[RPBE] titanium silicide (TiSi2) (Fddd), C54 crystal, b axis shortest and c longest, stretched parallel to [001], all but the axial stress relaxed (remark: not checked against measurements; in r2SCAN an instability sets in before the peak): engineering tensile strain at peak stress = 22.5 %